Computed values

Crystal	Space group	Case	Theory	Remark	Isotropic ²⁹Si hyperfine coupling a [MHz]	Axial ²⁹Si hyperfine coupling b (A∥ = a + 2b) [MHz]
beta-Si3N4	P63/m	Al on Si's site, charge 0, spin 1/2, about Cs symmetry, nucleus: Si with 4 N at 1.72 to 1.74 Å, 4.31 Å from the atom with the most spin, mean of 2 alike	r²SCAN on HSE06 geometries	the isotropic part lacks core polarization	1.58	-0.13
diamond cubic Si	-	Al at a substitutional site neighboring C in an interstitial position, charge 0, spin 1/2, about C2v symmetry, nucleus: Si with 4 Si at 2.33 to 2.36 Å, 3.24 Å from the atom with the most spin, mean of 4 alike	hybrid DFT (HSE06)	the isotropic part lacks core polarization	-34.6	-4.37
4H-SiC	-	As-on-Si substitution neighboring a C interstitial, 4H polytype, charge 0, spin 1/2, on the hexagonal site of Si, about Cs symmetry, nucleus: Si with 5 C at 1.85 to 2.16 Å, 2.16 Å from the atom with the most spin, mean of 2 alike	hybrid DFT (HSE06)	the isotropic part lacks core polarization	-36.9	-2.89
quartz (SiO2)	P3221, No. 154	Sn-on-Si substitution neighboring an O interstitial, charge +1, spin 1/2, about C1 symmetry, nucleus: Si with 4 O at 1.60 to 1.62 Å, 4.33 Å from the atom with the most spin	PBEsol on HSE06 geometries	the isotropic part lacks core polarization	0.72	-0.18